1. Zn at the Σ5 (310)[001] symmetric tilt grain boundary in fcc Al, solute coverage 0.99 atoms/nm²: PBEsol (remark: the same calculation in r2SCAN missed its lab check) ΔE<sub>seg</sub> of the lowest-energy segregation site vs. the most stable bulk Al site (negative = favourable) -0.15 eV